First-principles data

## a (001) superlattice of anatase TiO2 and GeO2, 2 and 1 cation planes in turn, stress-free, space group C2/c, the ideal anatase cell's axes a ≤ b
PBEsol results
remark: the same calculation in PBEsol on the r2SCAN+rVV10 structure missed its lab check
ε∞,aa: 5.79
ε∞ along b: 5.79
ε∞ (E ∥ c): 5.64

## perovskite CaTiO₃ with 2 Gd substituting for Ca and 1 Ca vacancy per 8 formula units, unstressed, most stable arrangement identified, Pm space group, pseudo-cubic notation with a ≤ b ≤ c
PBEsol on r2SCAN+rVV10 geometries results
remark: this method missed its lab check
ε∞,aa: 6.17
ε∞ along b: 6.02
ε∞ (E ∥ c): 6.09

## rutile-structured TiO₂ with Ti-site co-substitution of 1 In and 1 V per 16-f.u. supercell, minimum-energy configuration among those examined, no residual stress, sp. gr. Cm, rutile parent-cell axes (a ≤ b)
PBEsol on r2SCAN+rVV10 geometries results
remark: this method missed its lab check
ε∞,aa: 7.08
ε∞ along b: 7.08
ε∞ (E ∥ c): 8.28